Simulation summary

Pb (I4/mmm, tetragonal) by PET-MAD-S 1.6 (machine-learned potential) => single-crystal elastic constant C11 40.16 GPa, single-crystal elastic constant C12 48.45 GPa, single-crystal elastic constant C13 39.57 GPa, single-crystal elastic constant C33 56.24 GPa, single-crystal elastic constant C44 9.40 GPa
Mg-Ta-Ru-Au compound MgTaRuAu (F-43m, cubic) by DFT (r2SCAN) (remark: doubtful: the cell is unstable against strain in DFT) => single-crystal elastic constant C11 175.0 GPa, single-crystal elastic constant C12 188.6 GPa, single-crystal elastic constant C44 69.27 GPa
TaScN₂O (P4mm, tetragonal) by SevenNet-l3i5+D3(BJ) (machine-learned potential) => single-crystal elastic constant C11 183.3 GPa, single-crystal elastic constant C12 82.79 GPa, single-crystal elastic constant C13 51.60 GPa, single-crystal elastic constant C33 117.6 GPa, single-crystal elastic constant C44 -100.5 GPa
MoAl2 (I4/mmm), on the lattice of CoAl2 by PET-OMat-S (machine-learned potential) => single-crystal elastic constant C11 212.8 GPa, single-crystal elastic constant C12 348.8 GPa, single-crystal elastic constant C13 223.2 GPa, single-crystal elastic constant C33 364.0 GPa, single-crystal elastic constant C44 156.2 GPa
Au2AgCu2In (P3m1) by SevenNet-0 (machine-learned potential) => single-crystal elastic constant C11 110.2 GPa, single-crystal elastic constant C12 111.3 GPa, single-crystal elastic constant C13 87.73 GPa, single-crystal elastic constant C33 144.7 GPa, single-crystal elastic constant C44 -19.56 GPa
LuWF6 (Fm-3m), on the lattice of ScWF6 by PET-MAD-S 1.6 (machine-learned potential) => single-crystal elastic constant C11 367.0 GPa, single-crystal elastic constant C12 18.12 GPa, single-crystal elastic constant C44 -2.08 GPa
cesium copper gold carbide Cs₂CuAuC₄ (P4/mmm, tetragonal) by PET-MAD-S 1.6+D3(BJ) (machine-learned potential) => single-crystal elastic constant C11 26.37 GPa, single-crystal elastic constant C12 15.78 GPa, single-crystal elastic constant C13 -5.03 GPa, single-crystal elastic constant C33 314.0 GPa, single-crystal elastic constant C44 0.04 GPa
B2 LaP by DFT (PBEsol) (remark: doubtful: the cell is unstable against strain in DFT) => single-crystal elastic constant C11 123.5 GPa, single-crystal elastic constant C12 56.76 GPa, single-crystal elastic constant C13 55.23 GPa, single-crystal elastic constant C33 126.5 GPa, single-crystal elastic constant C44 -15.13 GPa
LiRuO3 (R-3) by SevenNet-l3i5 (machine-learned potential) => single-crystal elastic constant C11 139.2 GPa, single-crystal elastic constant C12 82.75 GPa, single-crystal elastic constant C13 27.54 GPa, single-crystal elastic constant C33 67.20 GPa, single-crystal elastic constant C44 0.02 GPa
Nb-Al compound NbAl₄ (I4/m, tetragonal) by DFT (PBEsol) (remark: doubtful: the cell is unstable against strain in DFT) => single-crystal elastic constant C11 118.6 GPa, single-crystal elastic constant C12 139.2 GPa, single-crystal elastic constant C13 80.59 GPa, single-crystal elastic constant C33 180.1 GPa, single-crystal elastic constant C44 60.76 GPa
TiTa2GeC4 (R3m) by PET-OMAD-S (machine-learned potential) => single-crystal elastic constant C11 400.5 GPa, single-crystal elastic constant C12 194.2 GPa, single-crystal elastic constant C13 136.8 GPa, single-crystal elastic constant C33 437.6 GPa, single-crystal elastic constant C44 -26.48 GPa
copper indium antimonide CuInSb (I4mm, tetragonal) by MACE-MPA-0 (machine-learned potential) (remark: doubtful: the cell is unstable against strain in DFT) => single-crystal elastic constant C11 53.32 GPa, single-crystal elastic constant C12 43.90 GPa, single-crystal elastic constant C13 28.44 GPa, single-crystal elastic constant C33 45.17 GPa, single-crystal elastic constant C44 -24.13 GPa
titanium silicide TiSi (Pm-3m, cubic) by DFT (LDA) (remark: doubtful: the cell is unstable against strain in DFT) => single-crystal elastic constant C11 -77.80 GPa, single-crystal elastic constant C12 238.1 GPa, single-crystal elastic constant C44 -119.6 GPa
Mo₂WS₅Te (P3m1, trigonal) by rev-vdW-DF2 (remark: doubtful: the smearing may have much effect on the result) => single-crystal elastic constant C11 211.5 GPa, single-crystal elastic constant C12 48.43 GPa
Lu₂PBi (P4/nmm, tetragonal) by DFT (r2SCAN) (remark: doubtful: the cell is unstable against strain in DFT) => single-crystal elastic constant C11 -305.2 GPa, single-crystal elastic constant C12 432.1 GPa, single-crystal elastic constant C13 33.21 GPa, single-crystal elastic constant C33 79.78 GPa, single-crystal elastic constant C44 7.54 GPa
Pd-Sn compound Pd₃Sn (Fm-3m, cubic) by DFT (PBEsol) (remark: doubtful: the cell is unstable against strain in DFT) => single-crystal elastic constant C11 165.2 GPa, single-crystal elastic constant C12 186.0 GPa, single-crystal elastic constant C44 88.87 GPa